{"formula": "α-quartz SiO2", "sg": "P3221", "case": "Ge on Si's site next to interstitial H, charge +1, C1 symmetry, local vibrational mode: the 2nd highest of 2, a bend or wag of H across its bond to O", "xc": "DFT-r2SCAN", "remark": "less sure, as it changed much in a smaller cell; may lie within the host's longitudinal optical band", "harm. freq. [1/cm]": 1283, "harmonic LVM frequency with one ¹⁶O located 0.99 Å from the defect H replaced by ¹⁸O [1/cm]": 1277}
{"formula": "hydroxylated α-Al2O3(0001), with 15.3 bridging OH per nm²", "case": "band of the skeletal bend at CH bonded to two C (mixed with the skeletal bend at C bonded to three C; one mode per cell) at the reacting site after the step O-H* + Hf(MeCp)2Me(OMe) → O-Hf(MeCp)2(OMe)* + CH4, 1.4 nm² cell", "xc": "rev-vdW-DF2", "remark": "such values missed their lab check in r2SCAN+rVV10; the product may have lower forms", "harm. freq. [1/cm]": 583}